Calculated properties

AgNi2AsO6 (R3), neutral As interstitial, 40-atom cell by hybrid DFT (HSE06) (remark: doubtful: a label or description may not fit the structure that was computed) => maximum host-atom displacement 2.299 Å
K2BaMnV2O8 (P-3m1, no. 164), neutral vacant potassium site, 28-atom simulation cell by hybrid DFT (HSE06) => maximum host-atom displacement 0.578 Å
Na2LiRhCl6 (R3, no. 146), neutral rhodium self-interstitial, 30-atom simulation cell by DFT (r2SCAN) => maximum host-atom displacement 0.573 Å
In3Ga2Al3P8 (Pm), neutral O interstitial, 32-atom cell by DFT (r2SCAN) => maximum host-atom displacement 0.390 Å
Hg2Zn2Se3Te (P-4m2), neutral F interstitial, 32-atom cell by DFT (r2SCAN) => maximum host-atom displacement 0.402 Å
fcc zirconium, neutral boron interstitial, 27-atom simulation cell by DFT (r2SCAN) => maximum host-atom displacement 0.084 Å
RaCoO6At (P312, no. 149), neutral copper interstitial, 27-atom simulation cell by DFT (r2SCAN) => maximum host-atom displacement 0.176 Å
Ti8CN4 (R-3m, no. 166), neutral argon interstitial, 26-atom simulation cell by DFT (r2SCAN) => maximum host-atom displacement 2.876 Å